Computed values

one-shot HSE06 on r2SCAN+rVV10 orbitals and geometries run on unsupported (210) nanosheet of 16 cation layers taken from cubic rock-salt MgO (Fm-3m), bare (remark: not checked against measurements) finished: surface energy (mean of both faces) = 1.7 J m⁻², energy relative to the bulk rock salt (Fm-3m) phase = 265.8 meV per cation